{"formula": "SnC5ONH4SCl", "sg": "P-1", "xc": "r2SCAN+rVV10", "nearest neighbours (H–C) [Å]": 1.08, "nearest neighbours (N–O) [Å]": 1.34, "nearest neighbours (N–C) [Å]": 1.35, "nearest neighbours (C–S) [Å]": 1.72, "nearest neighbours (Sn–O) [Å]": 2.20, "nearest neighbours (Sn–Cl) [Å]": 2.58}